DFT results

With HSE06 on r2SCAN geometries, we obtain for a Ga atom (bonded to 5 O; to 4 O without the defect; 2.51 Å from the defect) at interstitial H (charge -1; as a hydroxyl; nearest metals Zn at 2.4 Å, Zn at 2.4 Å, Ga at 2.5 Å, In at 2.9 Å and Ga at 2.9 Å) in a-InGaZnO₄ at a low density of 5.53 g/cm³ (remark: such values missed their lab check; a learned potential made the glass; metals trap two of the electrons, and in HSE06 such forms are almost never as stable as charge +1; includes a lasting rearrangement of the glass) a ⁷¹Ga quadrupolar coupling constant C_Q of 21.5 MHz.